DFT results

Compound	Space group	Case	Functional	Remark	Result
MgLaNiSi2	#119	-	GGA-PBEsol	doubtful	orientationally averaged unscreened plasma frequency 3.592 eV; unscreened plasma energy in the basal plane 3.805 eV
Al2Ni3As	#166	in the Mg2Ni3As lattice	r2SCAN meta-GGA	-	orientationally averaged unscreened plasma frequency 4.282 eV; unscreened plasma energy in the basal plane 3.572 eV; c-axis Drude plasma frequency 5.431 eV; ρ_0λ averaged over transport directions 14.28 10⁻¹⁶ Ω m²; basal-plane resistivity scaling figure of merit (ρ_0λ) 17.33 10⁻¹⁶ Ω m²; ρ_0λ along c 10.55 10⁻¹⁶ Ω m²
Ti3TaN	#221	-	GGA-PBEsol	-	orientationally averaged unscreened plasma frequency 4.483 eV; ρ_0λ averaged over transport directions 10.99 10⁻¹⁶ Ω m²; Hill-averaged Poisson ratio 0.282; longitudinal wave velocity of the polycrystalline aggregate 6.365 km s⁻¹; transverse acoustic velocity v_T in polycrystalline form 3.505 km s⁻¹; Debye temperature Θ_D from the average sound velocity 481.8 K
La3Te2S	#164	pressurized to 2 GPa	r2SCAN meta-GGA	doubtful: two programs disagree under PBEsol	orientationally averaged unscreened plasma frequency 3.809 eV; c-axis Drude plasma frequency 4.119 eV
SrZn2	#74	in the SrAl2 lattice	r2SCAN meta-GGA	doubtful	orientationally averaged unscreened plasma frequency 3.600 eV
TiVGe	Pmm2	-	r2SCAN meta-GGA	doubtful	orientationally averaged unscreened plasma frequency 3.485 eV
NbRuCu4	#216	-	GGA-PBEsol	-	orientationally averaged unscreened plasma frequency 3.206 eV; ρ_0λ averaged over transport directions 14.52 10⁻¹⁶ Ω m²; Hill-averaged Poisson ratio 0.326; longitudinal wave velocity of the polycrystalline aggregate 5.769 km s⁻¹; transverse acoustic velocity v_T in polycrystalline form 2.933 km s⁻¹; Debye temperature Θ_D from the average sound velocity 422.4 K
Sc3TaO	#221	-	GGA-PBEsol	-	orientationally averaged unscreened plasma frequency 3.607 eV; ρ_0λ averaged over transport directions 10.54 10⁻¹⁶ Ω m²; Hill-averaged Poisson ratio 0.287; longitudinal wave velocity of the polycrystalline aggregate 5.420 km s⁻¹; transverse acoustic velocity v_T in polycrystalline form 2.963 km s⁻¹; Debye temperature Θ_D from the average sound velocity 384.9 K
BaGe2	#166	in the SrGe2 lattice	r2SCAN meta-GGA	doubtful: two programs disagree under PBEsol	orientationally averaged unscreened plasma frequency 1.547 eV; unscreened plasma energy in the basal plane 1.455 eV; ρ_0λ averaged over transport directions 86.50 10⁻¹⁶ Ω m²; basal-plane resistivity scaling figure of merit (ρ_0λ) 91.16 10⁻¹⁶ Ω m²
Sn3Te	#123	-	GGA-PBEsol	-	orientationally averaged unscreened plasma frequency 6.743 eV; unscreened plasma energy in the basal plane 6.486 eV; c-axis Drude plasma frequency 7.230 eV; ρ_0λ averaged over transport directions 12.81 10⁻¹⁶ Ω m²; basal-plane resistivity scaling figure of merit (ρ_0λ) 13.71 10⁻¹⁶ Ω m²; ρ_0λ along c 11.32 10⁻¹⁶ Ω m²
YHfNb2Ge2	#99	-	GGA-PBEsol	-	orientationally averaged unscreened plasma frequency 3.675 eV; unscreened plasma energy in the basal plane 3.814 eV; c-axis Drude plasma frequency 3.380 eV; ρ_0λ averaged over transport directions 14.97 10⁻¹⁶ Ω m²; basal-plane resistivity scaling figure of merit (ρ_0λ) 13.66 10⁻¹⁶ Ω m²; ρ_0λ along c 18.50 10⁻¹⁶ Ω m²
L12 Cu3Ag	#221	-	GGA-PBEsol	-	orientationally averaged unscreened plasma frequency 8.234 eV; ρ_0λ averaged over transport directions 7.845 10⁻¹⁶ Ω m²; Hill-averaged Poisson ratio 0.348; longitudinal wave velocity of the polycrystalline aggregate 4.752 km s⁻¹; transverse acoustic velocity v_T in polycrystalline form 2.292 km s⁻¹; Debye temperature Θ_D from the average sound velocity 328.7 K